Calculated properties

[DFT-HSE06] HfO2/SiO2 on Si(110), Si atom (bonded to 4 O at 1.61 to 1.63 Å; 2.4 Å into the amorphous SiO2 from the Si/SiO2 interface at the channel's lower face) in a stack (remark: one small model of the interface): net charge on Si from ground-state IAO population analysis = 1.81 e
[DFT-HSE06] SiO₂/Si(001) interface, Si atom (bonded to 1 O at 1.64 Å and 3 Si at 2.31 to 2.33 Å; 2.2 Å into the Si from the interface) in a stack (remark: one small model of the interface): net charge on Si from ground-state IAO population analysis = 0.52 e
[DFT-HSE06] Si₀.₇₅Ge₀.₂₅(001)/SiO₂ heterostructure with the Si₀.₇₅Ge₀.₂₅ epitaxially strained to Si, Si atom (bonded to 2 Si at 2.34 to 2.35 Å and 1 Ge at 2.39 Å; 0.0 Å from the defect's centre; 0.7 Å into the Si0.75Ge0.25 from the interface) at a Si dangling bond (backed by two Si and one Ge, a model of the Pb1 centre) (charge -1; 0.7 Å into the Si0.75Ge0.25 from the interface) in a stack (remark: one small model of the interface; the alloy is an ordered stand-in): net charge on Si from ground-state IAO population analysis = -0.36 e
[DFT-HSE06] SiO₂ on 4H-SiC(0001) and (000-1), Si atom (bonded to 1 O at 1.61 Å and 3 C at 1.84 to 1.98 Å; 2.2 Å from the defect's centre; 0.2 Å into the 4H-SiC from the interface at the C face (000-1) of 4H-SiC) at interstitial C (charge +2; 2.3 Å into the 4H-SiC from the interface at the C face (000-1) of 4H-SiC) in a stack (remark: one small model of the interface): net charge on Si from ground-state IAO population analysis = 1.37 e